Σ5 coincidence-site-lattice boundary in fcc copper with boundary plane (310) and symmetric tilt about [001] / DFT (r2SCAN) / d_min(Cu-Cu) 2.29 angstrom